According to r2SCAN, Tl substituting for Al (site 2 of 4) in ScHf3Al8 (Cm) (1 in 24) has a cell parameter a of 9.160 angstrom, a length of lattice vector b of 5.289 angstrom, a cell length c of 9.189 angstrom, an average distance from the dopant site to its 6 nearest neighbors of 2.717 angstrom and a ΔV_atom/V_atom of 1.260 %.

According to HSE06, GeSiN2O (Pc) has a cell parameter a of 5.088 angstrom, a length of lattice vector b of 8.141 angstrom and a cell length c of 5.669 angstrom.

At the r2SCAN level, vanadium at the Fe position (12-fold site) in Ga2Fe6N (P4/mmm) (1 in 24) (remark: doubtful) shows a cell parameter a of 3.766 angstrom, a cell length c of 7.412 angstrom, an average distance from the dopant site to its 12 nearest neighbors of 2.616 angstrom and a ΔV_atom/V_atom of 0.044 %.

According to r²SCAN+D3(BJ), Te at the Se position (Te_Se) (site 5 of 5) in Pt3TiS3Se5 (Cm) (1 in 10) has a cell parameter a of 23.22 angstrom, a length of lattice vector b of 3.622 angstrom, a cell length c of 6.166 angstrom, an average distance from the dopant site to its 3 nearest neighbors of 2.635 angstrom and a ΔV_atom/V_atom of 1.669 %.

At the PBEsol level, Ga at the Sn position (Ga_Sn) (site 1 of 3) in Sn5Pd (Fmmm) (1 in 20) shows a cell parameter a of 9.386 angstrom, a length of lattice vector b of 9.381 angstrom, a cell length c of 13.21 angstrom, an average distance from the dopant site to its 10 nearest neighbors of 3.126 angstrom and a ΔV_atom/V_atom of -1.834 %.

At the r2SCAN level, Au at the Pb position (Au_Pb) (site 4 of 4) in Pb7S5Se2 (C2/m) (1 in 21) shows a cell parameter a of 7.403 angstrom, a length of lattice vector b of 4.257 angstrom, a cell length c of 24.33 angstrom, an average distance from the dopant site to its 6 nearest neighbors of 2.957 angstrom and a ΔV_atom/V_atom of -0.626 %.

At the r2SCAN level, Ga at the Sn position (Ga_Sn) (next to 2 Ge and 2 Si) in Sn2Ge5Si9 (P1) (1 in 4) shows a cell parameter a of 3.936 angstrom, a length of lattice vector b of 8.942 angstrom, a cell length c of 10.53 angstrom, an average distance from the dopant site to its 4 nearest neighbors of 2.420 angstrom and a ΔV_atom/V_atom of -1.540 %.

According to r2SCAN, Sr2Ir (Fm-3m) has a cell parameter a of 7.213 angstrom, a mass density of 6.505 g/cm3, a mean distance to the closest neighbouring atom of 3.123 angstrom and a minimum distance between any two atoms of 3.123 angstrom.

At the r2SCAN level, Sn at the Fe position (Sn_Fe) in Al6Fe (Cmcm) (16.7% Sn) shows a cell parameter a of 7.494 angstrom, a length of lattice vector b of 6.532 angstrom, a cell length c of 8.755 angstrom, an average distance from the dopant site to its 10 nearest neighbors of 2.790 angstrom and a ΔV_atom/V_atom of 4.398 %.

According to r2SCAN, PtRh3Te8 (C2/m) has a cell parameter a of 10.92 angstrom, a length of lattice vector b of 7.959 angstrom and a cell length c of 8.779 angstrom.

According to HSE06, Cd8S3Se5 (P3m1) has a cell parameter a of 4.279 angstrom and a cell length c of 27.90 angstrom.

At the r2SCAN level, Au2GaTe3 (Cc) shows a cell parameter a of 7.610 angstrom, a length of lattice vector b of 13.26 angstrom, a cell length c of 7.555 angstrom, a mass density of 7.810 g/cm3, a mean distance to the closest neighbouring atom of 2.662 angstrom and a β angle of the conventional unit cell of 109.2 °.

According to r2SCAN, Zn at the Cu position (Zn_Cu) in BiCuAu5 (P4/mmm) (1 in 4) has a cell parameter a of 3.987 angstrom, a cell length c of 8.659 angstrom, an average distance from the dopant site to its 12 nearest neighbors of 2.849 angstrom and a ΔV_atom/V_atom of 0.466 %.

At the r²SCAN+rVV10 level, Mg at the Ge position (Mg_Ge) in GeSb2Te4 (GST-124) (R3m) (1 in 4) shows a cell parameter a of 4.230 angstrom, a cell length c of 42.74 angstrom, an average distance from the dopant site to its 3 nearest neighbors of 2.849 angstrom and a ΔV_atom/V_atom of 0.002 %.

At the r2SCAN level, Ti3VC2N2 (P4/mmm) shows a cell parameter a of 4.221 angstrom and a cell length c of 4.264 angstrom.

At the r2SCAN level, Au at the Sn position (Au_Sn) in LiNbO3-type zinc tin trioxide (1 in 8) shows a cell parameter a of 5.276 angstrom, a cell length c of 14.02 angstrom, an average distance from the dopant site to its 6 nearest neighbors of 2.105 angstrom and a ΔV_atom/V_atom of 0.193 %.

At the HSE06 level, S at the O position (S_O) (4-fold site) in calcium metagermanate perovskite (Pnma) (1 in 24) shows a cell parameter a of 5.289 angstrom, a length of lattice vector b of 7.670 angstrom, a cell length c of 5.282 angstrom, an average distance from the dopant site to its 2 nearest neighbors of 2.197 angstrom and a ΔV_atom/V_atom of 3.749 %.

At the rev-vdW-DF2 level, SnPtSe4 (P-3m1) shows a cell parameter a of 3.826 angstrom and a cell length c of 11.04 angstrom.

At the r²SCAN+rVV10 level, Cr substituting for In (site 1 of 2) in In3Te4 (R-3m) (1 in 12) shows a cell parameter a of 4.258 angstrom, a cell length c of 40.84 angstrom, an average distance from the dopant site to its 6 nearest neighbors of 2.849 angstrom and a ΔV_atom/V_atom of -1.237 %.

According to r2SCAN, Si at the Ga position (Si_Ga) (site 1 of 2) in Ga2AuAgSe4 (I-4) (1 in 10) has a cell parameter a of 5.995 angstrom, a cell length c of 11.10 angstrom, an average distance from the dopant site to its 4 nearest neighbors of 2.310 angstrom and a ΔV_atom/V_atom of 1.006 %.

At the r2SCAN level, Nb3Ge2 (P4/mbm) shows a cell parameter a of 6.851 angstrom, a cell length c of 3.564 angstrom, a mass density of 8.416 g/cm3, a mean distance to the closest neighbouring atom of 2.613 angstrom and a minimum distance between any two atoms of 2.572 angstrom.

At the PBEsol level, a slab model of the (001) surface of AuPtTi (about 8 Å thick (on the ordered crystal's own axes)) shows a cell parameter a of 3.350 angstrom, a mean distance to the closest neighbouring atom of 2.702 angstrom and a z_max − z_min of the atomic positions of 7.029 angstrom.

At the PBEsol level, Ni at the Co position (Ni_Co) (site 5 of 7) in CuCo (P3m1) (4.76% Ni) shows a cell parameter a of 2.473 angstrom, a cell length c of 28.70 angstrom, an average distance from the dopant site to its 12 nearest neighbors of 2.471 angstrom and a ΔV_atom/V_atom of -0.055 %.

According to r2SCAN, Nb at the Sc position (Nb_Sc) in Mn2Sc2CSi2 (I4/mmm) (1 in 10) has a cell parameter a of 3.789 angstrom, a cell length c of 13.53 angstrom, an average distance from the dopant atom to the nearest neighboring atom of 2.195 angstrom and a ΔV_atom/V_atom of -0.203 %.

At the HSE06 level, Co substituting for Be in zinc-blende BeSe (F-43m) (1 in 16) shows a cell parameter a of 5.176 angstrom, an average distance from the dopant site to its 4 nearest neighbors of 2.391 angstrom and a ΔV_atom/V_atom of 1.888 %.

According to r2SCAN, La2GaN3 (C2/c) has a cell parameter a of 5.713 angstrom, a length of lattice vector b of 10.93 angstrom, a cell length c of 11.99 angstrom and a β angle of the conventional unit cell of 93.48 °.

At the HSE06 level, Mo at the Ti position (Mo_Ti) in TiSrSi2O7 (Cmcm) (1 in 4) shows a cell parameter a of 5.363 angstrom, a length of lattice vector b of 14.60 angstrom, a cell length c of 7.081 angstrom, an average distance from the dopant atom to the nearest neighboring atom of 1.672 angstrom and a ΔV_atom/V_atom of 0.446 %.

At the r2SCAN level, AlIr2Ta2Sb (I-42d) shows a cell parameter a of 6.104 angstrom, a cell length c of 12.21 angstrom, a mass density of 13.06 g/cm3, a mean distance to the closest neighbouring atom of 2.603 angstrom and a minimum distance between any two atoms of 2.583 angstrom.

At the r2SCAN level, Zn2AuPd6 (Fmmm) shows a cell parameter a of 4.080 angstrom, a length of lattice vector b of 10.66 angstrom, a cell length c of 12.29 angstrom, a mass density of 12.01 g/cm3, a mean distance to the closest neighbouring atom of 2.659 angstrom and a minimum distance between any two atoms of 2.646 angstrom.

At the r²SCAN+rVV10 level, Se on a lattice site (Se_C) (site 2 of 2) in C (carbon) (R-3m) (1 in 52) shows a cell parameter a of 2.468 angstrom, a cell length c of 21.88 angstrom, an average distance from the dopant site to its 3 nearest neighbors of 1.848 angstrom and a ΔV_atom/V_atom of 8.160 %.

According to HSE06, Ba at the Rb position (Ba_Rb) (7-fold site) in LiRb2AsO4 (P21) (1 in 8) has a cell parameter a of 5.823 angstrom, a length of lattice vector b of 7.806 angstrom, a cell length c of 6.570 angstrom, an average distance from the dopant site to its 7 nearest neighbors of 2.844 angstrom and a ΔV_atom/V_atom of -1.244 %.

According to r²SCAN+D3(BJ), Sb at the S position (Sb_S) in SO3 (sulfur(VI) oxide) (P21/c) (1 in 8) has a cell parameter a of 5.972 angstrom, a length of lattice vector b of 4.124 angstrom, a cell length c of 9.061 angstrom, an average distance from the dopant site to its 2 nearest neighbors of 1.848 angstrom and a ΔV_atom/V_atom of 1.524 %.